Simulation summary

crystal; symmetry; case; theory; remark; result
FePd2Ni5; I4/mmm; (100) surface, 5.5 Å film; HSE06 hybrid DFT; -; net moment 1.05 μB/atom
Zn₃Al₂Se₆; #146; In-on-Zn substitution, 8.33% In doping; r2SCAN meta-GGA; -; "lattice constant a 6.927 Å; lattice constant c 19.46 Å; mean distance from the doped site to its 4 nearest neighbours 2.730 Å; change in volume per atom 2.190 %"
scheelite-type UGeO₄; -; -; DFT (PBEsol); -; largest spin moment on one atom 1.948 μB
Zr₂PtGa₂; #127; (100) surface plane, 9.7 Å thick layer; DFT (PBEsol); -; density of states within about 0.2 eV of the Fermi level 0.711 states/eV per atom
Sc₂ZrNi₄Si₄; #71; Pb-on-Si substitution (6-fold site), sublattice concentration 1/16; PET-MAD-S 1.6 (machine-learned potential); -; substitution energy 2.47 eV
2H-BaNiO3; P63/mmc; Si substituting for O, 1 in 18; HSE06 hybrid DFT; doubtful: it includes the strain energy of another functional's geometry; substitution energy -1.30 eV
Sb₁₀Se₃; #166; neutral Se vacancy (3-fold site), 52-site supercell; MS1; -; density of states within about 0.4 eV of the Fermi level 0.236 states/eV per atom
CdAl₄P₄Se; #160; S-on-Se substitution, sublattice concentration 1/4; HSE06 hybrid DFT; -; "theoretical widest gap near the Fermi level 2.352 eV; theoretical gap between filled and empty levels 2.352 eV"
HfZrVS₆; #8; -; HSEsol; -; largest spin moment on one atom 1.079 μB
TiGeTe₄; #36; Se-on-Te substitution (site 4 of 4), sublattice concentration 1/24; rVV10; -; substitution energy -0.34 eV
K₂CuP; #63; -; r²SCAN+rVV10; -; "theoretical widest gap near the Fermi level 1.293 eV; theoretical gap between filled and empty levels 1.293 eV"
Nb₂Pt; #129; -; DFT (PBEsol); -; density of states within about 0.4 eV of the Fermi level 0.837 states/eV per atom